Compound & Case & Method & Remark & log10 of the reactive sticking probability at 300 °C, assuming no blocking by the layer \\
\hline
reaction CuI* → Cu* + I* on Al-terminated θ-CuAl2(001) precovered with 6.2 C2H5 per nm² & surface cell area 1.46 nm² & harmonic transition-state theory on r2SCAN+rVV10//rev-vdW-DF2 & the same calculation in rev-vdW-DF2 missed its lab check on clean surfaces' barriers; the layer has a lower arrangement that the search missed; the barrier may be too high, as the path starts above the reactants' lowest state; the saddle has no imaginary mode on a rigid slab; the surface itself rearranges & 0.0 \\
MoBr4* dissociation to MoBr3* + Br* on C2H5/Mo(110) with 3.6 C2H5 species/nm² & surface cell area 1.12 nm² & harmonic transition-state theory on r2SCAN+rVV10//rev-vdW-DF2 & the same calculation in rev-vdW-DF2 missed its lab check on clean surfaces' barriers; the saddle has no imaginary mode on a rigid slab; an earlier saddle may be higher; may be too fast, as any rise to the separated fragments isn't counted; further bonds break past the saddle & 0.0 \\